With RPBE//rev-vdW-DF2, we obtain for (CH3)3CNH2 adsorbed on O-precovered Mo(110) with 10.7 O atoms per nm² (1.12 nm² cell) (remark: the same calculation in rev-vdW-DF2 missed its lab check on clean surfaces; the layer has a lower arrangement that the search missed) an adsorption energy, with more negative values meaning stronger binding of -0.23 eV.

With ωB97M-V//r2SCAN+rVV10, we obtain for Ta(NtBu)(NEt2)3 adsorbed on Si(100)-(2×1), with one F on each dimer atom (coverage 0.42 per nm², intact) (remark: not checked against measurements; at best metastable, as a reacted form is lower in r2SCAN+rVV10) an E_ad (negative values indicate attraction to the surface) of -1.20 eV.

With rev-vdW-DF2, we obtain for Al(C2H5)I2 on Al-terminated ZrAl3(110) with the ZrAl₃-type (D0₂₃) structure (remark: this method missed its lab check; some starts fell apart, so it may be short-lived) an adsorption energy, with more negative values meaning stronger binding of -2.20 eV and a reaction energy to form it from solid aluminum and gaseous CH4, HI and H2 of -2.73 eV.

With r2SCAN+rVV10, we obtain for HBr adsorbed on bare β-Si3N4(10-10) (coverage 0.76 per nm², intact) (remark: not checked against measurements; at best metastable, as a reacted form is lower in r2SCAN+rVV10) an E_ad (negative values indicate attraction to the surface) of -0.70 eV.

Calculations on PtCl2(CO)2 adsorbed on silicon-terminated PtSi(011) (lattice axes b < a < c) with a precoverage of 5.7 Cl per nm² (1.58 nm² cell) with optB88-vdW//rev-vdW-DF2 (remark: the same calculation in rev-vdW-DF2 missed its lab check on clean surfaces) yield an adsorption energy, with more negative values meaning stronger binding of -0.58 eV.

With rev-vdW-DF2, we obtain for ZnCl2 adsorbed on W(110) (remark: this method missed its lab check; some starts fell apart, so it may be short-lived) an adsorption energy, with more negative values meaning stronger binding of -2.21 eV and a reaction energy of formation from solid zinc, gaseous HCl and gaseous H2 of -3.00 eV.

With r2SCAN+rVV10, we obtain for Zr(NMe2)4 adsorbed on bare Ti(0001) (coverage 0.84 per nm², intact) (remark: this method missed its lab check; may include a change of the slab's magnetic state; the slab's magnetism is unchecked; the slab's magnetism is probably much exaggerated; at best metastable, as a reacted form is lower in r2SCAN+rVV10) an E_ad (negative values indicate attraction to the surface) of -3.41 eV.

Calculations on Co(CO)3(NO) adsorbed on Si-terminated CoSi2(111) precovered with 5.4 CH3 per nm² (1.12 nm² cell) with r2SCAN+rVV10//rev-vdW-DF2 (remark: the same calculation in rev-vdW-DF2 missed its lab check on clean surfaces; the surface itself rearranges) yield an adsorption energy, with more negative values meaning stronger binding of -1.14 eV.

With r2SCAN+rVV10, we obtain for RuCp2 adsorbed on bare Ge(111), with adatoms and rest atoms (2×2) (coverage 0.60 per nm², intact) (remark: this method missed its lab check) an E_ad (negative values indicate attraction to the surface) of -0.73 eV.

Calculations on EtOH adsorbed on bare amorphous HfO2 (coverage 0.84 per nm², intact) with ωB97M-V//r2SCAN+rVV10 (remark: not checked against measurements; one small patch, and a learned potential made the glass; at best metastable, as a reacted form is lower in r2SCAN+rVV10) yield an E_ad (negative values indicate attraction to the surface) of -1.97 eV.

Calculations on CH3 adsorbed on Al-terminated RuAl(100) precovered with 3.1 (Cp) per nm² (1.61 nm² cell) with optB88-vdW//rev-vdW-DF2 (remark: the same calculation in rev-vdW-DF2 missed its lab check on clean surfaces) yield an adsorption energy, with more negative values meaning stronger binding of -2.01 eV.

With rev-vdW-DF2, we obtain for atomic Cl adsorbed on Co/Si-terminated CoSi(100) precovered with 0.6 iPr-dad per nm² (1.56 nm² cell, iPr-dad: 1,4-diisopropyl-1,4-diazabutadiene) (remark: this method missed its lab check on clean surfaces) an adsorption energy, with more negative values meaning stronger binding of -3.61 eV.

Calculations on SiH3CH3 adsorbed on the CH3O-precovered Si-terminated TaSi2(10-12) surface (7.9 CH3O/nm²) (1.53 nm² cell) with r2SCAN+rVV10//rev-vdW-DF2 (remark: the same calculation in rev-vdW-DF2 missed its lab check on clean surfaces; the surface itself rearranges; the layer rearranges into a lower form than its reference; an adsorbed state may be short-lived; it may split as it lands; the layer has a lower arrangement that the search missed; the search may have missed a lower arrangement of the layer; may include a further rebuilding of the surface) yield an adsorption energy, with more negative values meaning stronger binding of -0.26 eV.

Calculations on SiH3CH3 adsorbed on the CO-precovered Si-terminated Mo3Si(110) surface (3.0 CO/nm²) (1.35 nm² cell) with optB88-vdW//rev-vdW-DF2 (remark: the same calculation in rev-vdW-DF2 missed its lab check on clean surfaces) yield an adsorption energy, with more negative values meaning stronger binding of -1.28 eV and a ΔE_ads relative to the clean surface (positive = weaker adsorption) of 0.02 eV.

Calculations on Hacac adsorbed on Al/Cu-terminated η2-CuAl(001) (axes b < c < a) (Hacac: acetylacetone (enol)) with r2SCAN+rVV10//rev-vdW-DF2 (remark: the same calculation in rev-vdW-DF2 missed its lab check) yield an adsorption energy, with more negative values meaning stronger binding of -2.57 eV and a formation energy taking CH4(g), H2O(g) and H2(g) as reference states of 3.46 eV.

Calculations on AlH3(N(CH3)3) adsorbed on Al/Cu-terminated θ-CuAl2(101) with RPBE//rev-vdW-DF2 (remark: the same calculation in rev-vdW-DF2 missed its lab check; a bond is so stretched that an adsorbate may be little more than its pieces) yield an adsorption energy, with more negative values meaning stronger binding of -0.29 eV and a reaction energy to form it from solid aluminum and gaseous CH4, NH3 and H2 of 3.08 eV.

With r2SCAN+rVV10, we obtain for O2 adsorbed on the bare W2N(001) surface (tetragonal, β-Mo2N structure) (coverage 0.68 per nm², intact) (remark: this method missed its lab check; the program warned about an electronic state; the surface is metastable, as it has a lower form; at best metastable, as a reacted form is lower in r2SCAN+rVV10) an E_ad (negative values indicate attraction to the surface) of -3.82 eV.

With RPBE//rev-vdW-DF2, we obtain for NH3 adsorbed on Cl-precovered Ru(0001) with 6.9 Cl atoms per nm² (1.02 nm² cell) (remark: the same calculation in rev-vdW-DF2 missed its lab check on clean surfaces) an adsorption energy, with more negative values meaning stronger binding of -0.52 eV and a ΔE_ads relative to the clean surface (positive = weaker adsorption) of 0.12 eV.

With optB88-vdW//rev-vdW-DF2, we obtain for TiBr4(ads) on C54-TiSi2(111) (Si-term., 5.9 I/nm² preadsorbed) (1.36 nm² cell) (remark: the same calculation in rev-vdW-DF2 missed its lab check on clean surfaces; the layer has a lower arrangement that the search missed) an adsorption energy, with more negative values meaning stronger binding of -0.69 eV.

Calculations on SiMe4 adsorbed on bare GaN(10-10) (coverage 1.01 per nm², intact) with r2SCAN+rVV10 (remark: not checked against measurements) yield an E_ad (negative values indicate attraction to the surface) of -0.78 eV.

Calculations on Si2Cl6 on the bare (10-10) surface of wurtzite ZnO (coverage 0.75 per nm², intact) with RPBE-D3//r2SCAN+rVV10 (remark: not checked against measurements; at best metastable, as a reacted form is lower in r2SCAN+rVV10) yield an E_ad (negative values indicate attraction to the surface) of -1.93 eV.

Calculations on SiHCl3* on NbSi2(10-12) (Si-terminated) with 16.9 Nb per nm² pre-adsorbed (1.53 nm² cell) with rev-vdW-DF2 (remark: this method missed its lab check on clean surfaces; the surface itself rearranges; the layer rearranges into a lower form than its reference; an adsorbed state may be short-lived; it may split as it lands; the layer is metastable) yield an adsorption energy, with more negative values meaning stronger binding of -0.96 eV.

Calculations on PH3 adsorbed on bare Re(0001) (coverage 0.95 per nm², intact) with r2SCAN+rVV10 (remark: this method missed its lab check; at best metastable, as a reacted form is lower in r2SCAN+rVV10) yield an E_ad (negative values indicate attraction to the surface) of -1.69 eV.

Calculations on Ni(CH2CHCH2)2 adsorbed on (110)-oriented, Al/Ni-terminated NiAl after prior adsorption of 10.7 H atoms per nm² (0.94 nm² cell) with r2SCAN+rVV10//rev-vdW-DF2 (remark: the same calculation in rev-vdW-DF2 missed its lab check on clean surfaces; the layer rearranges into a higher form than its reference, and a lower one may exist) yield an adsorption energy, with more negative values meaning stronger binding of -0.78 eV and a ΔE_ads relative to the clean surface (positive = weaker adsorption) of 0.31 eV.

Calculations on SiF4 adsorbed on a freestanding MoS2 monolayer with one S vacancy per 16 top-layer S sites (coverage 0.72 per nm², intact) with r2SCAN+rVV10 (remark: not checked against measurements) yield an E_ad (negative values indicate attraction to the surface) of -0.27 eV.

Calculations on SiF4 adsorbed on bare Pd(111) (coverage 0.95 per nm², intact) with vdW-DF2 (remark: the same calculation in r2SCAN+rVV10 missed its lab check) yield an E_ad (negative values indicate attraction to the surface) of -0.24 eV.

Calculations on EtSH adsorbed on fluorinated α-Al2O3(0001), with 5.1 terminal F and 5.1 bridging F per nm² (coverage 0.73 per nm², intact) with ωB97M-V//r2SCAN+rVV10 (remark: not checked against measurements) yield an E_ad (negative values indicate attraction to the surface) of -1.00 eV.

With optB88-vdW//rev-vdW-DF2, we obtain for H2O adsorbed on (110)-oriented, Al/Rh-terminated RhAl after prior adsorption of 6.9 Al(CH3) per nm² (1.01 nm² cell) (remark: the same calculation in rev-vdW-DF2 missed its lab check on clean surfaces) an adsorption energy, with more negative values meaning stronger binding of -0.19 eV.

Calculations on Al(CH3)2Cl adsorbed on (110)-oriented, Al/Ir-terminated IrAl after prior adsorption of 7.8 CH3 per nm² (1.02 nm² cell) with rev-vdW-DF2 (remark: this method missed its lab check on clean surfaces) yield an adsorption energy, with more negative values meaning stronger binding of -0.59 eV.

With r2SCAN+rVV10, we obtain for hexafluoroacetylacetone (enol) adsorbed on fluorinated bixbyite In2O3(111), with 3.4 bridging F per nm² (coverage 0.56 per nm², intact) (remark: not checked against measurements; at best metastable, as a reacted form is lower in r2SCAN+rVV10; a bond of the surface opens) an E_ad (negative values indicate attraction to the surface) of -1.57 eV.

With ωB97M-V//r2SCAN+rVV10, we obtain for InMe3 adsorbed on AlN(10-10), with one F on each top Al and one H on each top N (coverage 1.08 per nm², intact) (remark: not checked against measurements) an E_ad (negative values indicate attraction to the surface) of -0.81 eV.

Calculations on Hf(NMe2)4 adsorbed on hydroxylated monoclinic ZrO2(001), with 7.5 bridging OH per nm² (coverage 0.93 per nm², intact) with r2SCAN+rVV10 (remark: not checked against measurements; at best metastable, as a reacted form is lower in r2SCAN+rVV10) yield an E_ad (negative values indicate attraction to the surface) of -2.28 eV.